{"formula": "MnMgSc4", "sg": "No. 216", "case": "element: Mn", "xc": "DFT (r2SCAN)", "electric field gradient Vzz at the Mn site [10²¹ V/m²]": 1.81, "manganese quadrupole asymmetry parameter": 0.00, "quadrupole coupling constant (QCC) of manganese-55 [MHz]": 14.45, "highest ⁵⁵Mn NQR frequency [MHz]": 4.34}
{"formula": "Bi3PbPt4HfY3", "sg": "No. 215", "case": "start: HSE06", "xc": "G₀W₀@HSE06 with spin-orbit coupling", "G₀W₀ margin of the topological class [eV]": 0.75, "signed inversion gap at the G0W0 level (negative when bands are inverted) [eV]": -0.75, "lasting inversion energy E_inv at the G_0W_0 level [eV]": -0.75}
{"formula": "Zn2NiSr3Sb4", "sg": "No. 2", "xc": "DFT (r2SCAN)", "ρ [g cm⁻³]": 5.75, "energy relative to the most stable decomposition products [meV/atom]": 89, "atomisation energy per atom [eV atom⁻¹]": 3.06, "Fermi-level density of states [per eV per atom]": 0.20}
{"formula": "MgAu", "sg": "I41/amd", "case": "(001) surface", "xc": "DFT (r2SCAN)", "surface energy [J/m2]": 1.0}